Simulation summary

Within RPBE ΔSCF on r²SCAN+rVV10 geometries, an F atom (in F5Mo; bonded to Mo, and to 2 Co of the surface; one of 2 alike) of the adsorbed product of the step MoF6 → MoF5* + F* on clean (0001) surface of cobalt (areal coverage of 1.19 per square nanometer) (remark: its lab check passed, but had no case like this; the product may have lower forms) is found to have a binding energy of the F 1s photoemission line (zero at the Fermi level, calibrated using one measured line) of 683.69 eV.
Within transition-state theory on rev-vdW-DF2//r²SCAN+rVV10, the reaction Ti(NMe2)4 → Ti(NMe2)3* + NMe2* (Ti(NMe2)4 = tetrakis(dimethylamido)titanium) at a full inhibitor layer of aniline (bound by aniline → C6H6N* + ½ H2; 1.9 per nm²) on bare Ru(0001) (1.57 nm² cell, gas at 10 Pa) (remark: not checked against measurements; from a constrained structure, not a true saddle; the product can fall back, so it assumes a further step that takes 1 s; with estimated vibrations) is found to have a log10 of the net rate per site in s⁻¹ at 150 °C, ignoring competing reactions of -15.1, a log10 of the net rate per site in s⁻¹ at 250 °C, ignoring competing reactions of -16.1 and a log10 of the net rate per site in s⁻¹ at 350 °C, ignoring competing reactions of -16.7.
Within ωB97M-V//ωB97X-D3(BJ), the gas-phase dissociation GeCpMe3⁻ (in loosely held pieces) → GeMe3⁻ + Cp (remark: not checked against measurements; the ion is at best metastable) is found to have an E$_{diss}$ at 0 K of 1.01 eV.
Within B2GP-PLYP-D3(BJ)//ωB97X-D3(BJ), the gas-phase dissociation Ga(OiPr)2 → Ga(OiPr) + OiPr (remark: not checked against measurements) is found to have a bond dissociation energy at 0 K of 1.68 eV.
Within transition-state theory on HSE06-D3(BJ)//r²SCAN+rVV10, H2O adsorbed on a full inhibitor layer of acetic acid (bound by AcOH + OH* → C2H3O2* + H2O; 5.4 per nm²) on amorphous Al2O3 with 7.2 OH per nm² (1.11 nm² cell) (remark: r2SCAN+rVV10 missed its lab check on layers' densities and losses; one patch of a glass that a learned potential made; the slab has a lower form) is found to have an Arrhenius parameter E$_{a}$ of molecular desorption at 250 °C of 0.82 eV, a base-10 logarithm of the rate constant for desorption of the intact molecule in s⁻¹ at 150 °C of 7.6, a base-10 logarithm of the rate constant for desorption of the intact molecule in s⁻¹ at 250 °C of 9.5, a base-10 logarithm of the rate constant for desorption of the intact molecule in s⁻¹ at 350 °C of 10.7 and a base-10 logarithm of the rate constant for desorption of the intact molecule in s⁻¹ at 450 °C of 11.6.
P-3m1 Pt2Al3(01-12) under a thin melt-quenched TiN layer (layer of 44 atoms per nm², mean of 2 samples, 151 Å² surface cell) was studied in r²SCAN (remark: not checked against measurements; a learned potential made the layer; so thin a layer can crystallize, which makes the result depend on the cell), where its fraction of reflected electrons with conserved in-plane wavevector equals 0.50 and its fraction of electrons undergoing interband reflection equals 0.57.
Within LAK on r²SCAN geometries, an O atom (bonded to 2 Ga and 1 Zn; 2.37 Å from the defect) at interstitial H (charge -1; as a hydroxyl; nearest metals In at 2.6 Å, Zn at 2.6 Å, Ga at 3.0 Å, Ga at 3.0 Å and Ga at 3.1 Å) in InGaZnO$_{4}$ (amorphous, low density, 5.24 g/cm³) (remark: such values missed their lab check; a learned potential made the glass; metals trap two of the electrons, and in HSE06 such forms are almost never as stable as charge +1) is found to have a ¹⁷O C_Q of -3.03 MHz.
Within r²SCAN-D4/SMD//B3LYP-D4, the aqueous cleavage of the Si-F bond of SiH3-F by water (helped by HF) (3 further explicit waters, etchant at 1 mol/L, an alternative to the lowest path found, associative path) (remark: this method missed its lab check) is found to have an effective activation Gibbs energy at 25 °C (maximum rise above the lowest preceding minimum, reactants included) of 63.2 kJ/mol.